As8Se3 (R-3m), Br at the Se position (Br_{Se}) (6-fold site), 1 in 12 | mBEEF | density of electronic states g(E) within roughly 0.4 eV on either side of the Fermi level: 0.190 states/eV per atom
LaPdZnGe2 (I-4m2) | hybrid DFT (HSE06) | density of electronic states g(E) within roughly 0.4 eV on either side of the Fermi level: 0.202 states/eV per atom
Sc3Au2CuZn3 (P31m), neutral antisite Sc on the Au sublattice (Sc_{Au}), 27-atom cell | DFT (r2SCAN) | density of electronic states g(E) within roughly 0.4 eV on either side of the Fermi level: 0.647 states/eV per atom
ScCrO4 (Cmcm), Mo at the Cr position (Mo_{Cr}), 1 in 6 | DFT (r2SCAN) | density of electronic states g(E) within roughly 0.4 eV on either side of the Fermi level: 0.279 states/eV per atom | spin polarisation in the vicinity of the Fermi level: 99.99 % | total magnetic moment per cell: 6 μ_B | highest spin moment of any atom: 1.162 μ_B